{"compound": "VHfS2Se2", "space_group": "P-3m1", "method": "HSE06", "net magnetic moment [μB per atom]": 0.2}
{"compound": "rhombohedral Ta₄B₃P", "space_group": "R3̄m, no. 166", "method": "PBEsol", "lowest optical phonon at the zone centre (negative if imaginary) [cm⁻¹]": 95.00}
{"compound": "Ni5AlSe2", "space_group": "I4/mmm", "system": "+1.5% biaxial strain in the (001) plane", "method": "r²SCAN+D3(BJ)", "lattice constant a [Å]": 3.591, "lattice constant c [Å]": 17.83, "density [g/cm³]": 6.913, "mean distance to the nearest neighbour [Å]": 2.349, "shortest distance from Al to its first shell of neighbours [Å]": 2.485, "longest distance from Al to its first shell of neighbours [Å]": 2.539}
{"compound": "rhombohedral KRb₂Ag₃BiSb", "space_group": "R3m, no. 160", "method": "PET-OMat-S (machine-learned potential)", "shear modulus (Hill average) [GPa]": 4.83, "Young's modulus (Hill average) [GPa]": 13.12, "elastic constant C11 [GPa]": 24.64, "elastic constant C12 [GPa]": 7.74, "elastic constant C13 [GPa]": 10.78, "elastic constant C33 [GPa]": 31.11}